Calculated properties

formula  space group  case  method  remark  bulk modulus [GPa]
Hf<sub>5</sub>MoCo<sub>4</sub>  P4/mmm  -  SevenNet-l3i5 (machine-learned potential)  -  163
PdAg<sub>2</sub>Sn<sub>4</sub>  C2/m  -  HSE  -  73
Ag2CdSiS3Te  Pc  -  PET-OMat-S (machine-learned potential)  -  39
Cr<sub>4</sub>Sn  I4/m  -  HSE  -  230
Mg<sub>2</sub>Sc<sub>2</sub>Li  I4/mmm  at the lattice parameters of Mg<sub>2</sub>Sc<sub>2</sub>Cu  PET-OMat-S (machine-learned potential)  -  48
LiCa<sub>5</sub>Hg<sub>5</sub>Sn  Imm2  -  MACE-MPA-0 (machine-learned potential)  -  29
NbIrSi  Pnma  -  r²SCAN  -  262
Fe<sub>7</sub>Mn  Pmmm  -  GGA-PBEsol  -  232
Fe<sub>2</sub>CoPtNi<sub>2</sub>  P4mm  -  LDA  -  247
La<sub>3</sub>Ni<sub>2</sub>N<sub>6</sub>  I4/mmm  -  GGA-PBEsol  not the ground state; doubtful  148
Ti<sub>2</sub>AlSi<sub>2</sub>  Immm  -  MACE-MPA-0 (machine-learned potential)  -  159
ordered Mg<sub>0.2</sub>Zn<sub>0.8</sub>S<sub>0.6</sub>Se<sub>0.4</sub>  Imm2  -  GGA-PBEsol  -  68